We ran DD-PBE0 on HSE06 geometries on Zr-site La (La_Zr) in monoclinic ZrO₂ (charge +2, spin 3/2, about C1 symmetry, nucleus: Zr with 7 O at 2.01 to 2.35 Å, 6.66 Å from the atom with the most spin) (remark: a lower, rearranged state exists) and found that its quadrupole interaction constant eQV_zz/h for zirconium-91 is -43.6 MHz and its Voronoi spin population of the atom is -0.014 electrons.